According to r²SCAN+rVV10, CeYO2Br2 [P4mm] has an electron density-of-states effective mass of 3.2 m₀, an effective DOS N_c (T = 300 K) of 1.4e+20 cm⁻³, an energy distance to the next-lowest conduction band with the same spin orientation of 0.18 eV, a DOS effective mass m*_DOS (holes) of 28 m₀ and a valence-band effective DOS at 300 K of 3.7e+21 cm⁻³.

At the DFT (r2SCAN) level, Ba4H14Mg3 [P-62m, #189] shows an electron density-of-states effective mass of 2.0 m₀, an effective DOS N_c (T = 300 K) of 6.9e+19 cm⁻³, an energy offset of the second conduction band from the first of 0.31 eV, a m_h* of 1.2 m₀, a DOS effective mass m*_DOS (holes) of 1.2 m₀ and a valence-band effective DOS at 300 K of 3.4e+19 cm⁻³.

At the r²SCAN+rVV10 level, O2PdPoRb5 [P4/mmm, #123] shows an electron density-of-states effective mass of 13 m₀, an effective DOS N_c (T = 300 K) of 1.2e+21 cm⁻³, an energy distance to the next-lowest conduction band with the same spin orientation of 0.54 eV, a m_h* of 6.0 m₀, a DOS effective mass m*_DOS (holes) of 6.9 m₀ and a valence-band effective DOS at 300 K of 4.6e+20 cm⁻³.

At the r²SCAN+U level, Na2NiVF7 [Imma] shows an electron density-of-states effective mass of 22 m₀, an effective DOS N_c (T = 300 K) of 2.7e+21 cm⁻³, an energy distance to the next-lowest conduction band with the same spin orientation of 0.00 eV, an energy separation to the opposite-spin conduction band minimum of 1.26 eV, a DOS effective mass m*_DOS (holes) of 16 m₀ and a valence-band effective DOS at 300 K of 1.5e+21 cm⁻³.

According to DFT (r2SCAN), gadolinium tungstate (Gd2W3O12) [Pbcn, #60] has an electron density-of-states effective mass of 4.5 m₀, an effective DOS N_c (T = 300 K) of 2.4e+20 cm⁻³, an energy distance to the next-lowest conduction band with the same spin orientation of 0.00 eV, a m_h* of 30 m₀, a DOS effective mass m*_DOS (holes) of 16 m₀ and a valence-band effective DOS at 300 K of 1.6e+21 cm⁻³.

According to DFT (r2SCAN), gallium antimonate (GaSbO4) [Cmmm, #65] has an electron density-of-states effective mass of 0.25 m₀, an effective DOS N_c (T = 300 K) of 3.1e+18 cm⁻³, an energy offset of the second conduction band from the first of 4.14 eV, a m_h* of 1.5 m₀, a DOS effective mass m*_DOS (holes) of 1.4 m₀ and a valence-band effective DOS at 300 K of 4.4e+19 cm⁻³.

At the DFT (r2SCAN) level, O7Rb2Ru2Sr [I4/mmm, #139] shows an electron density-of-states effective mass of 0.96 m₀, an effective DOS N_c (T = 300 K) of 2.4e+19 cm⁻³, an energy distance to the next-lowest conduction band with the same spin orientation of 0.02 eV, a m_h* of 3.3 m₀, a DOS effective mass m*_DOS (holes) of 6.8 m₀ and a valence-band effective DOS at 300 K of 4.5e+20 cm⁻³.

According to r²SCAN+rVV10, Br2H2HgSe [Cmc21, #36] has an electron density-of-states effective mass of 0.38 m₀, an effective DOS N_c (T = 300 K) of 5.9e+18 cm⁻³, an energy offset of the second conduction band from the first of 0.40 eV, a m_h* of 2.3 m₀, a DOS effective mass m*_DOS (holes) of 3.6 m₀ and a valence-band effective DOS at 300 K of 1.7e+20 cm⁻³.